First-principles data

Crystal & Space group & Case & Functional & d$_{NN}$(Mo–As) at q = +1 [Å] & Displacement of Mo from the lattice site in charge state +1 [Å] & d$_{NN}$(Mo–As) at q = 0 [Å] & Displacement of Mo from the lattice site in charge state 0 [Å] & d$_{NN}$(Mo–As) at q = -1 [Å] & Displacement of Mo from the lattice site in charge state -1 [Å] \\
\hline
Al$_{8}$SbAs$_{7}$ & F$\bar{4}$3m, no. 216 & Mo at the Al position, ordered alloy, 16e Wyckoff site, mixed As3Sb1 coordination shell, average bond length 2.49 Å & DD-RSH-CAM & 2.47 & 0.11 & 2.50 & 0.23 & 2.55 & 0.22 \\